First-principles data

single Ti-for-Sc substitution 2.6 Å under the mixed Al–Sc termination of Al3Sc(111); rev-vdW-DF2; height of Ti above the clean surface's top atoms -2.71 Å; displacement of Ti from the lattice site 0.12 Å; distance from Ti to the nearest Al 2.76 Å; Bader charge of Ti 0.80 e; largest displacement of a host atom 0.09 Å
ordered Hf0.5Zr0.5O2 (space group Pc, no. 7), W-for-Hf substitution, net spin moment: 1 μB for charge +1, 2 μB for charge 0; r2SCAN meta-GGA (remark: the host also self-traps holes; such values missed their lab check); emission width at 0 K (hole capture at charge 0) 0.52 eV
bare NiAl(110), N atom (bonded to 2 C and Si, and to Al of the surface) of intact adsorbed SiH3(NEt2), coverage 1.08 per nm²; RPBE ΔSCF on r2SCAN+rVV10 geometries (remark: its lab check passed, but had no case like this); core-level N 1s binding energy (from the Fermi level, calibrated to one measured line) 399.07 eV
a shorted capacitor of wurtzite Al0.75Y0.25N (0001) between Nb-ended NbN(111) electrodes, 8 cation planes thick, ordered alloy with zigzag chains of the rarer cation, rock-salt NbN strained to fit the film, abrupt single-domain model; TASK on r2SCAN+rVV10 geometries (remark: the same calculation in HSE06 missed its lab check; the electrode is strained by up to 7.4%; an electrode reconstructed); electron barrier (interface that the polarization points away from) 1.53 eV; electron barrier (interface that the polarization points toward) 1.84 eV; hole barrier (interface that the polarization points away from) 2.77 eV; hole barrier (interface that the polarization points toward) 2.46 eV
free-standing α-Al2O3(0001) thin film (corundum, R-3c, 8 cation layers), orientation given for a 4.8 × 4.8 × 13.0 Å bulk cell, 1 × 2 nitrogen atoms replacing 1 × 3 oxygen atoms per 20 Å² cell on each face; r2SCAN+rVV10 (remark: not checked against measurements; it may have no barrier to the lower form; only metastable); mean bond length of N bound to 4 cations (inside the film) 1.88 Å; mean Bader charge of N bound to 4 cations (inside the film) -2.35 e; mean bond length of N bound to 5 cations (inside the film) 1.94 Å; mean Bader charge of N bound to 5 cations (inside the film) -2.40 e
the gas-phase reaction In(tBu)3 → InH(tBu)2 + Me2C=CH2; ωB97M-V//PBE0-D3(BJ) (remark: not checked against measurements); reaction enthalpy at 298 K 69.5 kJ/mol; Gibbs energy of reaction at 298 K and 1 bar 12 kJ/mol; Gibbs energy of reaction at 500 K and 1 bar -29 kJ/mol; Gibbs energy of reaction at 700 K and 1 bar -69 kJ/mol
(2×1)-reconstructed Si(100) carrying one H on every dimer atom, etch step (*Si)2(*SiH)SiH + HF(g) + H2O(g) → (*Si)2(*SiH)SiF + H2(g) + H2O(g) (HF replacing H, with H2O as the proton's relay), 1.18 nm² supercell; r2SCAN+rVV10; length of the new Si-F bond in the product 1.61 Å
sphalerite-type Al0.75Sc0.25N with Lu occupying 8.33% of the cation sublattice, fully relaxed Al32Sc12Lu4N48 supercell, one special quasi-random structure; r2SCAN+rVV10; mean Bader charge of Al 2.48 e; mean Bader charge of Sc 1.86 e; mean Bader charge of Lu 1.90 e; mean Bader charge of N -2.28 e
Ta (space group Im-3m, no. 229), under uniaxial tension along [210], all other stress components relaxed; r2SCAN meta-GGA; distance between the Ta-Ta neighbours that the load stretches most (at 12.5% tensile strain) 3.678 Å; distance between the Ta-Ta neighbours that the load stretches most (at 15% tensile strain) 3.770 Å; distance between the Ta-Ta neighbours that the load stretches most (at 17.5% tensile strain) 3.868 Å; distance between the Ta-Ta neighbours that the load stretches most (at 18.8% tensile strain) 3.923 Å; distance between the Ta-Ta neighbours that the load stretches most (at 20% tensile strain) 3.996 Å
amorphous SiO2 with 4.1×10¹⁴ OH/cm², dichlorobis(cyclopentadienyl)hafnium adsorbed on a full inhibitor layer of (dimethylamino)trimethylsilane (bound by SiMe3(NMe2) + H* → SiC3H9* + C2H7N; 2.8 per nm²), surface cell area 1.45 nm²; transition-state theory on HSE06-D3(BJ)//r2SCAN+rVV10 (remark: not checked against measurements; one patch of a glass that a learned potential made; the slab has a lower form; with estimated vibrations); Arrhenius activation energy of molecular desorption (250 °C) 0.62 eV; log10 of the rate constant of molecular desorption in s⁻¹ (150 °C) 10.3; log10 of the rate constant of molecular desorption in s⁻¹ (250 °C) 11.7; log10 of the rate constant of molecular desorption in s⁻¹ (350 °C) 12.7
aniline adsorbed on Co(0001), with a full layer of H in fcc hollows, coverage 1.19 per nm², intact; r2SCAN+rVV10 (remark: not checked against measurements); adsorption energy (negative if bound) -0.71 eV
low-density amorphous structure of InGaZnO4 at 4.75 grams per cubic centimetre, O atom (bonded to 1 Ga and 2 Zn at 1.83 to 1.99 Å), defect-free quenched configuration #8; LAK on r2SCAN geometries (remark: such values missed their lab check; a learned potential made the glass; the sign means little, as η is near 1); quadrupole coupling C_Q of ¹⁷O 4.71 MHz
the reaction MoI4* + SiH3* → MoI3* + SiH3I* on Si-terminated hexagonal MoSi2(10-11); rev-vdW-DF2 (remark: this method missed its lab check; the surface itself rearranges; close to its periodic image, so may depend on the cell's size; only an estimate, as no saddle converged; further bonds break past the saddle); activation barrier from the separately adsorbed reactants 1.34 eV
Th segregated to the coincidence interface between Ir(111) and N-terminated wurtzite AlN(000-1), substituting at the most open Ir lattice site, areal density one solute per 0.77 nm², 4:3 cell matching, rotation angle 30°, AlN in-plane strains of 1% and 1%; r2SCAN meta-GGA (remark: not checked against measurements; an idealized interface, with no sites tried inside the AlN; the solute relaxes over 1 Å off that site); segregation energy from a substitutional site in bulk Ir (negative if bound) -4.16 eV
gaseous ZrBr, name: zirconium monobromide; B2GP-PLYP-D3(BJ)//ωB97X-D3(BJ) (remark: not checked against measurements; a ground state's spin is unsure); adiabatic ionization energy 6.42 eV
bixbyite In2O3, Cu-for-In substitution, charge -1, spin 1/2, on the In site with 6 O at a mean 2.19 Å, about C2 symmetry, nucleus: In with 6 O at 2.13 to 2.27 Å, 3.41 Å from the atom with the most spin, mean of 2 alike; PBEsol on HSE06 geometries; quadrupole coupling eQVzz/h of ¹¹⁵In 144 MHz; net spin on the atom (in its Voronoi cell) -0.001 electrons
Zr3Pd4 (space group R-3), r2SCAN structure; PBEsol + Boltzmann transport with a constant mean free path (remark: the same calculation in r2SCAN missed its lab check); apparent carrier density from the size of the mean Hall coefficient at 295 K 1.78 ×10²² cm⁻³; Hall mobility at 295 K per nm of mean free path 1.63 cm²/(V s)
H/Ge(100)-(2×1) (1 H on each dimer atom), ordered monolayer of the alkene C12H7F17 (Ge-H* + R-CH=CH2 → Ge-CH2CH2R*, R = 1H,1H,2H,2H-perfluorodecyl), coverage 3.13 molecules nm⁻², 2 per surface cell; optB88-vdW on rev-vdW-DF2 geometries (remark: this kind of calculation missed its lab check; such changes were mostly too negative); change in work function on coating (the step in the vacuum level, with no band bending) 0.49 eV
monoclinic-phase HfO2(010) capacitor with W(110) electrodes and 5.6 excess O atoms per nm², Hf atom (bonded to 5 O at 2.02 to 2.13 Å and 1 N at 2.13 Å; bonded to the added N; 2.9 Å into the monoclinic HfO2(010) from the electrode's outer plane) at N on O's site (1.7 Å into the monoclinic HfO2(010) from the electrode's outer plane) in a stack; PBEsol ΔSCF on r2SCAN geometries (remark: atoms' shifts narrowly missed their lab check; one small model of the interface; a final state screened by an electron from the metal, up to 1 eV under the poorly screened one; the oxide's binding energies are probably too high); difference of the Hf 4f binding energy from that of gaseous HfF4 (the solid's counted from the Fermi level, and the gas's from the vacuum level) -8.79 eV
gas-phase DEA reaction Hf(O)H + e⁻ → HfH⁻ + O; ωB97M-V//ωB97X-D3(BJ) (remark: not checked against measurements); thermochemical threshold energy at 0 K 7.39 eV
TiSi2 (space group Fddd), Ni migration by the vacancy mechanism, on Si's site, paired with a vacancy of Si, axes a < b < c; optB86b-vdW on r2SCAN geometries (remark: not checked against measurements); solute-vacancy binding energy (positive if they attract) 0.39 eV
Mo (space group Im-3m, no. 229), sheared along [1-11] on (110), cell otherwise free to relax; r2SCAN meta-GGA; stiffness of the softest long-wavelength acoustic wave (at 17.5% shear strain) 11.0 GPa
gaseous TaI3, name: tantalum triiodide; CCSD(T)//ωB97X-D3(BJ) (remark: not checked against measurements; a ground state's spin is unsure; probably a little low, as the bonds to iodine come out too short); vertical electron affinity 1.70 eV
otherwise clean Si0.5Ge0.5(001)-2×1, strained to the lattice of Si (−2.0%), reaction PH* → P* + H* (decomposition of an adsorbed fragment; the group's H moves to a surface Ge atom that is bonded to its site) bridging neighbouring atoms of two dimers in one row (Si and Si), 2.36 nm² cell; RPBE//r2SCAN+rVV10 (remark: not checked against measurements; one random arrangement of the alloy; the reference surface relaxed to a lower form); reaction energy 0.48 eV; reaction energy (to the product, at the best site found) -0.23 eV